Formula  Space group  System  Functional  Remark  Result
BaAuGa3  I4mm  -  r2SCAN  -  mean density of states in a window of roughly ±0.2 eV centred on E_F 0.395 states/eV per atom; unscreened plasma energy averaged over polarisation directions 5.402 eV; intraband plasma energy for polarisation parallel to the basal plane 5.820 eV; ω_p ∥ c 4.451 eV; directionally averaged resistivity–mean free path product 13.76 10⁻¹⁶ Ω m²; ρλ figure of merit for basal-plane transport 11.56 10⁻¹⁶ Ω m²
SiAs  I4mm  lattice fixed to that of GeAs  r2SCAN  -  mean density of states in a window of roughly ±0.2 eV centred on E_F 0.217 states/eV per atom; ⟨v_F⟩ 14.62 10⁵ m/s; unscreened plasma energy averaged over polarisation directions 7.651 eV; intraband plasma energy for polarisation parallel to the basal plane 9.170 eV; ω_p ∥ c 2.723 eV; directionally averaged resistivity–mean free path product 12.20 10⁻¹⁶ Ω m²
Ti4IrAg  P4/mmm  at a pressure of 4 GPa  LDA  -  mean density of states in a window of roughly ±0.2 eV centred on E_F 0.540 states/eV per atom
Ca3Ag2Ga  Cmmm  -  WC  -  mean density of states in a window of roughly ±0.2 eV centred on E_F 0.552 states/eV per atom
AgAl7  C2/m  lattice fixed to that of CuAl7  AM05  -  mean density of states in a window of roughly ±0.2 eV centred on E_F 0.366 states/eV per atom
TaNi  P4/nmm  biaxial ε_∥ = +1.5%, (001) plane  vdW-DF  -  mean density of states in a window of roughly ±0.2 eV centred on E_F 0.588 states/eV per atom; ⟨v_F⟩ 4.199 10⁵ m/s; strain energy E_s 5.714 meV per atom; half-trace of the in-plane stress tensor (compression negative) 4.098 GPa
TiRuPdPt  Pmmm  -  r2SCAN  -  mean density of states in a window of roughly ±0.2 eV centred on E_F 0.796 states/eV per atom; ⟨v_F⟩ 3.764 10⁵ m/s; unscreened plasma energy averaged over polarisation directions 4.979 eV; directionally averaged resistivity–mean free path product 8.896 10⁻¹⁶ Ω m²
MgTiIrRh  F-43m  -  PBEsol  -  mean density of states in a window of roughly ±0.2 eV centred on E_F 0.127 states/eV per atom; Voigt–Reuss–Hill shear modulus 100.2 GPa; aggregate Young's modulus Y (VRH) 257.1 GPa; second-order elastic constant C11 323.4 GPa; second-order elastic constant C12 133.8 GPa; second-order elastic constant C44 104.0 GPa
HfNiPtPd  Pmmm  on the lattice of HfRhPtPd  r2SCAN  -  mean density of states in a window of roughly ±0.2 eV centred on E_F 0.208 states/eV per atom; ⟨v_F⟩ 3.229 10⁵ m/s; maximum atom-resolved spin moment 0.000 μ_B; unscreened plasma energy averaged over polarisation directions 2.538 eV; directionally averaged resistivity–mean free path product 47.94 10⁻¹⁶ Ω m²
Sc2SiTe  R-3m  biaxial ε_∥ = +2%, (10-10) plane  TPSS  -  mean density of states in a window of roughly ±0.2 eV centred on E_F 0.202 states/eV per atom; ⟨v_F⟩ 5.306 10⁵ m/s
TaV2S5Se  P3m1  -  BEEF-vdW  doubtful: it relaxed to a cell whose proportions differ from the given one's by over 8%  mean density of states in a window of roughly ±0.2 eV centred on E_F 0.457 states/eV per atom; spin polarization near the Fermi level -26.67 %; maximum atom-resolved spin moment 0.963 μ_B
LaNi2Ge2  I4/mmm  -  HSE06  -  mean density of states in a window of roughly ±0.2 eV centred on E_F 0.521 states/eV per atom
VCu  Pm-3m  -  LDA+SOC  -  mean density of states in a window of roughly ±0.2 eV centred on E_F 1.118 states/eV per atom
ZrNb2Al  P4/mmm  -  WC  -  mean density of states in a window of roughly ±0.2 eV centred on E_F 0.969 states/eV per atom
Nb2CSb MAX phase  -  -  HSE06  -  mean density of states in a window of roughly ±0.2 eV centred on E_F 0.421 states/eV per atom
InPbS3  P-31m  -  LDA  -  mean density of states in a window of roughly ±0.2 eV centred on E_F 0.050 states/eV per atom